Computed values

compound, symmetry, functional, result
Ca2Ag6In, P-3m1, r2SCAN meta-GGA, number of 4d electrons per silver atom in filled states 9.9; DOS-weighted average of E − E_F over occupied Ag 4d states -5.03 eV; number of 5s electrons per indium atom in filled states 1.5; DOS-weighted average of E − E_F over occupied In 5s states -5.89 eV; number of 5p electrons per indium atom in filled states 3.2; DOS-weighted average of E − E_F over occupied In 5p states -2.35 eV
K4PdAs2S8, P-1, r²SCAN+rVV10, number of 4p electrons per arsenic atom in filled states 2.7; number of 3p electrons per sulfur atom in filled states 4.7; normalized first moment of the occupied S 3p projected density of states about the VBM -2.08 eV
TiFe4Ga3, Pmmm, r2SCAN meta-GGA, number of 3d electrons per titanium atom in filled states 3.0; DOS-weighted average of E − E_F over occupied Ti 3d states -2.10 eV; number of 3d electrons per iron atom in filled states 6.7; DOS-weighted average of E − E_F over occupied Fe 3d states -2.83 eV; number of 4s electrons per gallium atom in filled states 1.1; DOS-weighted average of E − E_F over occupied Ga 4s states -7.46 eV
Ca2Au6Ga, P-3m1, r2SCAN meta-GGA, number of 5d electrons per gold atom in filled states 9.8; DOS-weighted average of E − E_F over occupied Au 5d states -4.65 eV; number of 4s electrons per gallium atom in filled states 1.4; DOS-weighted average of E − E_F over occupied Ga 4s states -6.96 eV; number of 4p electrons per gallium atom in filled states 2.8; DOS-weighted average of E − E_F over occupied Ga 4p states -3.53 eV
Cu2NiSbS4, I-42m, r2SCAN meta-GGA, number of 3d electrons per copper atom in filled states 9.7; DOS-weighted average of E − E_F over occupied Cu 3d states -2.44 eV; number of 3d electrons per nickel atom in filled states 8.7; DOS-weighted average of E − E_F over occupied Ni 3d states -2.22 eV; number of 5s electrons per antimony atom in filled states 1.7; DOS-weighted average of E − E_F over occupied Sb 5s states -10.11 eV
Tl2HfI5Cl, I4mm, r²SCAN+rVV10, number of 3p electrons per chlorine atom in filled states 5.4; normalized first moment of the occupied Cl 3p projected density of states about the VBM -3.24 eV
Sc2Cu3Ga, Fmmm, r2SCAN meta-GGA, number of 4p electrons per gallium atom in filled states 2.9; DOS-weighted average of E − E_F over occupied Ga 4p states -2.53 eV
Dy5B2C5, P4/ncc, r2SCAN meta-GGA, number of 5d electrons per dysprosium atom in filled states 1.9; number of 2p electrons per boron atom in filled states 2.3; number of 2p electrons per carbon atom in filled states 3.4; DOS-weighted average of E − E_F over occupied C 2p states -3.02 eV
Mg2Rh3Si, Cmmm, r2SCAN meta-GGA, number of 4d electrons per rhodium atom in filled states 8.7; DOS-weighted average of E − E_F over occupied Rh 4d states -2.61 eV; number of 3p electrons per silicon atom in filled states 2.8; DOS-weighted average of E − E_F over occupied Si 3p states -4.49 eV
Ca4NiSn8, Pmm2, r2SCAN meta-GGA, number of 3d electrons per nickel atom in filled states 9.0; DOS-weighted average of E − E_F over occupied Ni 3d states -2.16 eV; number of 5s electrons per tin atom in filled states 1.6; DOS-weighted average of E − E_F over occupied Sn 5s states -7.09 eV; number of 5p electrons per tin atom in filled states 3.0; DOS-weighted average of E − E_F over occupied Sn 5p states -2.44 eV
MgTiSiO5, Cc, r2SCAN meta-GGA, number of 3d electrons per titanium atom in filled states 1.9; normalized first moment of the occupied Ti 3d projected density of states about the VBM -3.20 eV; number of 3p electrons per silicon atom in filled states 0.9; normalized first moment of the occupied Si 3p projected density of states about the VBM -4.09 eV; number of 2p electrons per oxygen atom in filled states 5.1; normalized first moment of the occupied O 2p projected density of states about the VBM -2.40 eV
CsRbCd2Sb2, P-3m1, r²SCAN+rVV10, number of 5s electrons per antimony atom in filled states 1.8; normalized first moment of the occupied Sb 5s projected density of states about the VBM -8.69 eV; number of 5p electrons per antimony atom in filled states 4.6; normalized first moment of the occupied Sb 5p projected density of states about the VBM -1.58 eV
Sc2ZrNiCu2In3, Amm2, r2SCAN meta-GGA, number of 3d electrons per copper atom in filled states 9.7; DOS-weighted average of E − E_F over occupied Cu 3d states -3.39 eV; number of 5s electrons per indium atom in filled states 1.2; DOS-weighted average of E − E_F over occupied In 5s states -6.10 eV; number of 5p electrons per indium atom in filled states 2.6; DOS-weighted average of E − E_F over occupied In 5p states -2.72 eV
C3H7N3O4S, P21/c, r²SCAN+rVV10, number of 2p electrons per nitrogen atom in filled states 3.7; normalized first moment of the occupied N 2p projected density of states about the VBM -5.56 eV; number of 3p electrons per sulfur atom in filled states 1.3; normalized first moment of the occupied S 3p projected density of states about the VBM -6.74 eV
C16H22Ce2O14P4, P-1, r²SCAN+rVV10, number of 5d electrons per cerium atom in filled states 1.1; normalized first moment of the occupied Ce 5d projected density of states about the VBM -6.41 eV; number of 4f electrons per cerium atom in filled states 1.2; normalized first moment of the occupied Ce 4f projected density of states about the VBM -0.39 eV; number of 1s electrons per hydrogen atom in filled states 0.5; normalized first moment of the occupied H 1s projected density of states about the VBM -7.76 eV
Cs2Sb2OF10, P2/c, r2SCAN meta-GGA, number of 2p electrons per oxygen atom in filled states 5.1; normalized first moment of the occupied O 2p projected density of states about the VBM -1.11 eV; number of 2p electrons per fluorine atom in filled states 5.6; normalized first moment of the occupied F 2p projected density of states about the VBM -2.14 eV
Sc3Rh2In3, P-62m, r2SCAN meta-GGA, number of 5p electrons per indium atom in filled states 2.3; DOS-weighted average of E − E_F over occupied In 5p states -2.72 eV
InGa2Sn3, Pn-3m, r2SCAN meta-GGA, number of 5s electrons per indium atom in filled states 1.3; DOS-weighted average of E − E_F over occupied In 5s states -4.72 eV; number of 5p electrons per indium atom in filled states 1.6; DOS-weighted average of E − E_F over occupied In 5p states -3.98 eV; number of 4s electrons per gallium atom in filled states 1.2; DOS-weighted average of E − E_F over occupied Ga 4s states -6.29 eV
TiNb3Fe8, R3m, r2SCAN meta-GGA, number of 3d electrons per titanium atom in filled states 2.8; DOS-weighted average of E − E_F over occupied Ti 3d states -2.09 eV; number of 4d electrons per niobium atom in filled states 4.4; DOS-weighted average of E − E_F over occupied Nb 4d states -2.35 eV; number of 3d electrons per iron atom in filled states 6.7; DOS-weighted average of E − E_F over occupied Fe 3d states -2.69 eV
C2H3ClOS, Pnma, r²SCAN+rVV10, number of 3p electrons per sulfur atom in filled states 3.9; normalized first moment of the occupied S 3p projected density of states about the VBM -2.49 eV; number of 3p electrons per chlorine atom in filled states 5.1; normalized first moment of the occupied Cl 3p projected density of states about the VBM -2.49 eV
Mg14NiMnO16, P4/mmm, r²SCAN+U, number of 3d electrons per nickel atom in filled states 8.2; normalized first moment of the occupied Ni 3d projected density of states about the VBM -4.05 eV; number of 3d electrons per manganese atom in filled states 5.2; normalized first moment of the occupied Mn 3d projected density of states about the VBM -2.58 eV; number of 2p electrons per oxygen atom in filled states 5.5; normalized first moment of the occupied O 2p projected density of states about the VBM -3.97 eV
MgAg2ZnGa2, P2_1/m, r2SCAN meta-GGA, number of 4p electrons per gallium atom in filled states 2.7; DOS-weighted average of E − E_F over occupied Ga 4p states -3.63 eV
Cs3In(SO4)3, R3c, r2SCAN meta-GGA, number of 3p electrons per sulfur atom in filled states 1.2; normalized first moment of the occupied S 3p projected density of states about the VBM -5.77 eV; number of 2p electrons per oxygen atom in filled states 4.9; normalized first moment of the occupied O 2p projected density of states about the VBM -2.53 eV
Sr6Rh5O15, R32, r2SCAN meta-GGA, number of 4d electrons per rhodium atom in filled states 7.1; normalized first moment of the occupied Rh 4d projected density of states about the VBM -3.49 eV; number of 2p electrons per oxygen atom in filled states 5.0; normalized first moment of the occupied O 2p projected density of states about the VBM -3.73 eV
TaAgAu2, P4/mmm, r2SCAN meta-GGA, number of 5d electrons per tantalum atom in filled states 4.1; DOS-weighted average of E − E_F over occupied Ta 5d states -2.64 eV; number of 4d electrons per silver atom in filled states 9.9; DOS-weighted average of E − E_F over occupied Ag 4d states -4.60 eV; number of 5d electrons per gold atom in filled states 9.6; DOS-weighted average of E − E_F over occupied Au 5d states -5.15 eV
BaSrSi, P4/nmm, r2SCAN meta-GGA, number of 5p electrons per barium atom in filled states 6.0; normalized first moment of the occupied Ba 5p projected density of states about the VBM -14.27 eV; number of 3p electrons per silicon atom in filled states 4.3; normalized first moment of the occupied Si 3p projected density of states about the VBM -0.99 eV
Hf3Ni2CuZn3, P-62m, r2SCAN meta-GGA, number of 3d electrons per zinc atom in filled states 9.9; DOS-weighted average of E − E_F over occupied Zn 3d states -7.31 eV
LaMgSb3, Pbcm, r²SCAN+rVV10, number of 5d electrons per lanthanum atom in filled states 2.2; number of 4f electrons per lanthanum atom in filled states 0.2; DOS-weighted average of E − E_F over occupied La 4f states -1.63 eV; number of 5s electrons per antimony atom in filled states 1.7; DOS-weighted average of E − E_F over occupied Sb 5s states -9.39 eV; number of 5p electrons per antimony atom in filled states 3.7
Y8NSe4S3, R-3m, r2SCAN meta-GGA, number of 4d electrons per yttrium atom in filled states 1.9; DOS-weighted average of E − E_F over occupied Y 4d states -3.41 eV; number of 2p electrons per nitrogen atom in filled states 4.1; DOS-weighted average of E − E_F over occupied N 2p states -4.14 eV; number of 4p electrons per selenium atom in filled states 4.7; DOS-weighted average of E − E_F over occupied Se 4p states -4.74 eV
CuPdTe3, P2_1/m, r²SCAN+rVV10, number of 3d electrons per copper atom in filled states 9.7; DOS-weighted average of E − E_F over occupied Cu 3d states -2.91 eV; number of 4d electrons per palladium atom in filled states 9.1; DOS-weighted average of E − E_F over occupied Pd 4d states -3.71 eV; number of 5s electrons per tellurium atom in filled states 1.9; DOS-weighted average of E − E_F over occupied Te 5s states -11.66 eV
Zr3MnGa3Ge2, P-62m, r2SCAN meta-GGA, number of 4d electrons per zirconium atom in filled states 3.1; DOS-weighted average of E − E_F over occupied Zr 4d states -2.58 eV; number of 3d electrons per manganese atom in filled states 5.9; DOS-weighted average of E − E_F over occupied Mn 3d states -1.87 eV; number of 4s electrons per gallium atom in filled states 1.0; DOS-weighted average of E − E_F over occupied Ga 4s states -7.47 eV
L21 Ru2FeSn, -, r2SCAN meta-GGA, number of 4d electrons per ruthenium atom in filled states 7.6; DOS-weighted average of E − E_F over occupied Ru 4d states -2.20 eV; number of 3d electrons per iron atom in filled states 6.4; DOS-weighted average of E − E_F over occupied Fe 3d states -3.47 eV; number of 5s electrons per tin atom in filled states 1.3; DOS-weighted average of E − E_F over occupied Sn 5s states -8.54 eV